Simulation summary

According to PBEsol, N₂NiSn (space group I-42d, No. 122) has a R at 589 nm of 50.25 %, a n(589 nm) of 1.906, a k (589 nm) of 2.623, a n(193 nm) of 1.520 and a k (193 nm) of 1.366.
According to HSE06, MnO₂SSeSr₂Zn (space group P3m1, No. 156) (1/1 superlattice) has a R at 589 nm of 13.38 %, a n(589 nm) of 2.154, a k (589 nm) of 0.000, a n(193 nm) of 2.431 and a k (193 nm) of 0.902.